DFT results

HISS run on ZrRuAuZn (Pmmm) finished: density of electronic states g(E) within roughly 0.2 eV on either side of the Fermi level = 0.321 states/eV per atom, ⟨vF⟩ = 5.990 10⁵ m/s